Simulation summary

TiN(100) (clean surface), reaction Ru(tmm)(CO)3 → Ru(tmm)(CO)2* + CO* (Ru(tmm)(CO)3 = tricarbonyl(trimethylenemethane)ruthenium) at a full inhibitor layer of benzotriazole (bound by benzotriazole → C6H4N3* + ½ H2; 5.0 per nm²), 1.78 nm² supercell, gas pressure 10 Pa by transition-state theory on optB88-vdW//r²SCAN+rVV10 (remark: not checked against measurements; a surface atom is drawn up, over an unknown barrier; from a constrained structure, not a true saddle; its electronic state is in doubt; with estimated vibrations) => Arrhenius activation energy of the reaction from the adsorbed state (250 °C) 6.11 eV, log10 of the rate constant of the reaction from the adsorbed state in s⁻¹ (250 °C) -47.6, log10 of the reaction probability per collision (250 °C) -61.4
pristine (010) facet of Pnma NiSi (smallest lattice constant b), surface Ni atom (bonded to 4 Si, and to C and Ga of the adsorbate; 0.4 Å above the adsorbate-free surface's top heavy atom) beside intact adsorbed GaEt3, coverage 0.89 × 10¹⁴ cm⁻² by r²SCAN+rVV10 (remark: the thin slab distorts; the surface is metastable, as it has a lower form; partly dissociated, with a bond stretched by over 18%; at best metastable, as a reacted form is lower) => shortest bond length Ni-Si 2.25 Å, longest bond length Ni-Si 2.40 Å, bond length Ni-C (to the adsorbate) 2.09 Å, bond length Ni-Ga (to the adsorbate) 2.45 Å
P2(a) → 2 P(a) over Mo(110) by r²SCAN+rVV10//rev-vdW-DF2 (remark: not checked against measurements) => reaction energy (each species adsorbed separately) -1.59 eV
La replacing Si in the W(110) / a-SiO2 / W(110) stack with 1.8 O atoms per nm² in excess, interface 1, a-SiO2 side, 9.5 Å from the electrode's surface plane, site bonded to 4 O, 8.8×10¹³ /cm² by DFT-HSE06 (remark: one site in one model; a lone defect's would differ; a hybrid's energy for a metal is a doubtful reference; not checked against measurements) => formation energy at the electrode's Fermi level (against double hcp La and Si) 0.54 eV
Si(100)-(2×1):F with one F on each dimer atom, etch step (*Si)2(*SiF)Si• + Cl2(g) → (*Si)2(*SiF)SiCl + Cl(g) (the dangling bond taking Cl from Cl2), surface area of 1.18 nm² per cell by r²SCAN+rVV10 (remark: not checked against measurements; other bonds change too; the path was followed in a higher electronic state; without the halogen atom's spin-orbit coupling) => reaction energy (from the separated reactants to the adsorbed products, before desorption) -3.47 eV
W vacancy on Si-terminated W5Si3-type W5Si3(110), ideal bulk-truncated surface by RPBE (remark: the same calculation in r2SCAN missed its lab check on pure metals' adatoms; its lowest form is Si vacancy plus Si on W's site; may not be converged with the cell's size; uses lower magnetic states in which it wasn't relaxed; another, rearranged cut of this plane is lower) => migration barrier (along [001]) 3.84 eV, activation energy of diffusion, formation plus migration (along [001], stoichiometric crystal at 300 °C) 5.45 eV, saddle-point energy relative to the unreconstructed defect (along [001]) 3.76 eV
the gas-phase dissociative electron attachment e⁻ + n-C4F9 → C2F5⁻ + C2F4, parent molecule: nonafluorobutyl radical by PBE0-D3(BJ)//ωB97X-D3(BJ) (remark: not checked against measurements) => thermochemical threshold energy at 0 K -0.15 eV
amorphous In-Ga-Zn-O (In:Ga:Zn = 1:1:2), In atom (bonded to 6 O; 3.87 Å from the defect) at interstitial H (charge -1; as H on metal; nearest metals Zn at 1.7 Å, In at 1.9 Å, Zn at 3.2 Å, Ga at 3.3 Å and Ga at 3.3 Å) by DFT-r2SCAN (remark: not checked against measurements; a learned potential made the glass; usually not the lowest form at this charge; without the cell's charged background, about 0.2 eV higher per unit of positive charge; with the core hole its sign may differ) => initial-state In 1s binding-energy shift (relative to its element's mean in the defect-free film) -0.06 eV, initial-state In 1s binding-energy shift (relative to the same atom without the defect) 0.03 eV
hexagonal GaN, sulfur-hydrogen pair (S_N–H_i), charge 0, atom: S with 4 Ga at 2.24 to 2.35 Å, part of the defect by HSE06 ΔSCF on r²SCAN geometries (remark: such values missed their lab check, which had only other elements) => core-level S 2p binding-energy shift (relative to S on N's site at charge +1) -0.57 eV
Al (space group No. 225), decohesion at a (111) layer of chromium atoms substituting for aluminum, 3.63 Cr atoms/nm² (1 per 4 primitive surface cells), charge-neutral supercell, cleaved between atomic layers 2.30 Å apart by DFT-r2SCAN => largest atomic magnetic moment (at a rigid opening of 0.25 Å) 2.97 μB, largest atomic magnetic moment (at a rigid opening of 0.45 Å) 3.02 μB, largest atomic magnetic moment (at a rigid opening of 0.5 Å) 3.04 μB, largest atomic magnetic moment (at a rigid opening of 0.65 Å) 3.06 μB, largest atomic magnetic moment (at a rigid opening of 0.9 Å) 3.10 μB, largest atomic magnetic moment (at a rigid opening of 1.4 Å) 3.14 μB
gas-phase dissociative ionization e⁻ + SnH2Me → SnHMe⁺ (rearranged) + H + 2 e⁻ by B2GP-PLYP-D3(BJ)//ωB97X-D3(BJ) (remark: not checked against measurements) => thermochemical threshold energy at 0 K 9.00 eV
thermal ALD of Rh on Rh(211) using Rh(acac)3 and N2H4, doses: 10 Pa for 2 s then 100 Pa for 10 s, with 5 s purges, acac: acetylacetonate by a mean-field microkinetic model on optB88-vdW//rev-vdW-DF2 (worse than guessing on published processes) (remark: this model missed its lab check; every site acts as a step edge in the model; the model has no sink for the precursor's carbon, so any that stays limits growth; no sign that the precursor is stable; the window has gaps) => highest temperature of the ALD window (scanned from 50 to 400 °C) 400 °C
Hf0.5Zr0.5O2, polar orthorhombic Pca21 structure, O sublattice 3.12% vacant with no charge compensation, fully relaxed, one Hf16Zr16O62 SQS, lowest unconstrained polarization switching pathway found for 32 f.u. by HSE06 on r²SCAN+rVV10 geometries => computed band gap (at the transition state) 2.57 eV
the reaction AlCpI2* → AlI2* + (Cp)* on Al/Ir-terminated IrAl(110) by r²SCAN+rVV10//rev-vdW-DF2 (remark: the same calculation in rev-vdW-DF2 missed its lab check; further bonds break past the saddle) => activation barrier from the adsorbed reactant 0.87 eV, energy of the transition state relative to the gas-phase reactant -3.22 eV
structurally rearranged OH-functionalized amorphous InGaZnO4 surface following OH-to-Cl ligand exchange at 0.9 nm⁻², surface area of 1.16 nm² per cell by rev-vdW-DF2//r²SCAN+rVV10 (remark: one patch of a glass that a learned potential made) => shift of the vacuum level from the unmodified surface (against the potential deep in the slab) 0.49 eV
SiO2(101) surface (α-cristobalite) bearing 4.9 OH/nm² as single silanols, reaction O-Mo(NMe2)3* + H2O → O-Mo(NMe2)2(OH)* + HNMe2 (co-reactant's ligand exchange; following O-H* + Mo(NMe2)4 → O-Mo(NMe2)3* + HNMe2; the grafted Mo is bonded to one O of the surface), A = 1.63 nm² per surface cell by rev-vdW-DF2//r²SCAN+rVV10 (remark: r2SCAN+rVV10 missed its lab check on barriers; a lower path may exist; a structure isn't fully relaxed) => reverse barrier (from the adsorbed products) 0.36 eV, overall barrier (largest rise from any state to a later one, desorption included) 0.84 eV